Simulation summary

- Mo$_{3}$Nb$_{4}$Rb$_{4}$O$_{14}$ in P-6: r2SCAN heat of formation -2.4 eV/atom
- BeLiSb in P6$_{3}$mc: r2SCAN heat of formation -0.3 eV/atom
- MgZr2Ta3C6 in P-3m1: r2SCAN heat of formation -0.6 eV/atom
- In$_{2}$CdSiN$_{4}$ in Pmn2$_{1}$: r2SCAN heat of formation -0.4 eV/atom
- NbLaO$_{4}$ in P2$_{1}$/c: r2SCAN+rVV10 heat of formation -3.4 eV/atom
- Ga$_{2}$Ca$_{3}$As$_{2}$Te$_{2}$ in R-3m: r2SCAN+rVV10 heat of formation -1.2 eV/atom
- BiSrO$_{2}$Cl in Cmcm: r2SCAN+rVV10 heat of formation -2.3 eV/atom
- Hf6Hg5C5 in P-3m1: r2SCAN heat of formation -0.7 eV/atom
- Ca$_{2}$LaMg$_{2}$Ge$_{2}$O$_{12}$As in I4$_{1}$/acd: PBE0 heat of formation -2.5 eV/atom
- GeSi$_{3}$ in R-3m: r2SCAN heat of formation 0.0 eV/atom
- AgCuWTe4 in I222: r2SCAN+rVV10 heat of formation 0.0 eV/atom
- Be$_{4}$TeSe$_{3}$ in I-42m: r2SCAN heat of formation -0.8 eV/atom
- FeTaO4 in P2/c: HSE06 heat of formation -2.5 eV/atom
- MgSrBaP$_{2}$ in Cmc2$_{1}$: LAK heat of formation -1.1 eV/atom
- IrAg$_{32}$O$_{16}$N$_{15}$S$_{8}$ in P1: r2SCANh heat of formation 0.0 eV/atom
- hexagonal Sm2NiSiI in P-6m2: r2SCAN heat of formation -1.1 eV/atom
- CaSiF6 in Pn-3: r2SCAN heat of formation -3.8 eV/atom; vs measured: CaSiF6 (tetragonal): formation enthalpy = -2824 kJ/mol (298.15 K)
- Ga$_{4}$Pd$_{5}$Ca$_{2}$ in Fmmm: r2SCAN heat of formation -0.8 eV/atom
- Au$_{2}$Ni$_{3}$Ca$_{3}$ in R-3m: r2SCAN heat of formation -0.4 eV/atom
- ZrBaSe$_{3}$ in Pnma: vdW-DF3-opt2 heat of formation -1.7 eV/atom
- Sr3Be2ZnSi3 in Cmcm: r2SCAN heat of formation -0.4 eV/atom
- Cs$_{2}$Rb$_{2}$Ge$_{4}$Nb$_{2}$O$_{15}$ in C2: r2SCAN heat of formation -2.2 eV/atom
- Pd$_{2}$V$_{4}$C$_{3}$ in P-3m1: r2SCAN heat of formation -0.5 eV/atom
- Y$_{4}$Ba$_{3}$O$_{9}$ in R3: HSE06 heat of formation -3.3 eV/atom
- Sn$_{9}$As$_{6}$OS$_{2}$ in P31m: r2SCAN heat of formation -0.2 eV/atom
- Zn3Ga8O3N8HF in Pmn21: HSE06+D3 heat of formation -1.0 eV/atom
- Cd$_{3}$Na$_{14}$Sb$_{4}$O$_{20}$ in P1: r2SCAN heat of formation -1.7 eV/atom
- GaCo$_{3}$Fe$_{2}$ in P-3m1: r2SCAN heat of formation -0.2 eV/atom
- Mn2CoSi in P4/nmm: r2SCAN heat of formation -0.4 eV/atom
- Cu$_{4}$Ni$_{3}$CoV$_{4}$ in P2/m: r2SCAN heat of formation -0.1 eV/atom
- TaAsO$_{4}$ in Pna2$_{1}$: r2SCAN heat of formation -2.3 eV/atom
- Mg$_{4}$Sr$_{3}$Si$_{4}$ in I4/mmm: r2SCAN heat of formation -0.4 eV/atom